Tin-119 Mössbauer spectra of Fe$_{3}$InSn$_{5}$ [P6/mmm] was studied in r2SCAN, where its average isomer shift relative to CaSnO$_{3}$ or SnO$_{2}$ equals 2.25 mm/s.